gas-phase oxidative addition Rh(MeC(NMe)2)(CO)2 + N2H4 → Rh(MeC(NMe)2)(NH2)2(CO)2, Me-amd: N,N'-dimethylacetamidinate by transition-state theory with Eckart tunneling on PBE0-D3(BJ)//ωB97X-D3(BJ) (remark: the same calculation in ωB97M-V missed its lab check on rates; spin-contaminated; may be far slower at low pressure) -> log10 of the rate constant in cm³ molecule⁻¹ s⁻¹ (100 °C, high-pressure limit) -43.5, log10 of the rate constant in cm³ molecule⁻¹ s⁻¹ (200 °C, high-pressure limit) -37.5, log10 of the rate constant in cm³ molecule⁻¹ s⁻¹ (300 °C, high-pressure limit) -33.5, log10 of the rate constant in cm³ molecule⁻¹ s⁻¹ (400 °C, high-pressure limit) -30.7
(111)-oriented TiN with one NH on every N site of the next growth layer, Si atom (in ClH2Si; bonded to 2 H and Cl, and to N of the surface) of the adsorbed product of the step N-H* + SiH2Cl2 → N-SiH2Cl* + HCl, coverage 1.08 per nm² by r2SCAN on r2SCAN+rVV10 geometries (remark: an idealized termination; the product may have lower forms) -> Bader charge of Si (ground state) 2.79 e, Bader charge of Si (with the core hole, counting its charge) 2.13 e, adsorbate's gain of Bader electrons with the core hole (which overstates the charge transfer) 0.70
the reaction SiH3Cl* → SiH2Cl* + H* on Si-terminated TaSi2(10-12) precovered with 9.2 Cl per nm², 1.53 nm² cell by r2SCAN+rVV10//rev-vdW-DF2 (remark: the same calculation in rev-vdW-DF2 missed its lab check on clean surfaces' barriers; the surface itself rearranges; the layer rearranges into a lower form than its reference; the layer has a lower arrangement that the search missed; the barrier may be too high, as the path starts above the reactants' lowest state; counts from the reactant's rearranged layer; the top may be too high, as its layer is in a higher form than the reactant's; may include a further rebuilding of the surface; the layer is metastable) -> activation barrier from the adsorbed reactant 1.65 eV
breaking of the Si–O bond (SiF2-O in ring SiF2O(SiH2O)3, cluster model of SiO2) by H3PO4 in aqueous solution, 3 further explicit waters, etchant at 1 mol/L, associative path by PBE0-D3(BJ)/SMD//B3LYP-D4 (remark: this method missed its lab check; the change with temperature is unreliable) -> log10 of the Eyring rate per bond in s⁻¹ (80 °C, 1 mol/L of etchant) 2.2, log10 of the Eyring rate per bond in s⁻¹ (160 °C, 1 mol/L of etchant) 2.2
reactant complex of the gas-phase ligand exchange Ni(acac)2 + AlH(CH3)2 → NiH(acac) + Al(acac)(CH3)2, triplet; acac: acetylacetonate by ωB97X-D3(BJ) (remark: a ground state's spin is unsure) -> entropy at 298 K and 1 bar relative to the separated reactants -193.2 J/(mol K)
amorphous In-Ga-Zn-O (In:Ga:Zn = 1:2:1), In atom (with a share of the trapped electrons; neighbours O at 2.12, 2.15, 2.18 and 2.44 Å; nearest metal In at 2.84 Å; 4.49 Å from the defect) at interstitial H (charge -1; as a hydroxyl; nearest metals Ga at 2.3 Å, Ga at 2.3 Å, Zn at 2.8 Å, Zn at 3.0 Å and In at 3.0 Å) by LAK on r2SCAN geometries (remark: such values missed their lab check, which had only other elements; a learned potential made the glass; metals trap two of the electrons, and in HSE06 such forms are almost never as stable as charge +1; includes a lasting rearrangement of the glass) -> quadrupole coupling C_Q of ¹¹⁵In 398 MHz, field-gradient asymmetry η 0.06
elementary step SiH3Cl* → SiH2Cl* + H* on the F-precovered (10.1 per nm²) Si-terminated RhSi(011) surface of MnP type, axes b < a < c, 1.58 nm² cell by RPBE//rev-vdW-DF2 (remark: the layer has a lower arrangement that the search missed; the saddle has no imaginary mode on a rigid slab; the surface itself rearranges; counts from the reactant's rearranged layer; may include a further rebuilding of the surface; the saddle is mainly another motion than the bond's breaking; it binds differently on the clean surface) -> energy of the transition state less that on the clean surface, both relative to the gas 0.34 eV
Cu_Si substitutional defect at the coincidence-site-lattice interface of Si-terminated CoSi2(111) and Ru(0001), substituting on the most open Si site, one solute atom per 0.86 nm², matched at 7:13 surface cells, rotated by 5.2°, Ru strained by 2% and 2% by DFT-r2SCAN (remark: not checked against measurements; an idealized interface, with no sites tried inside the Ru) -> segregation energy from a substitutional site in bulk CoSi2 (negative if bound) -0.37 eV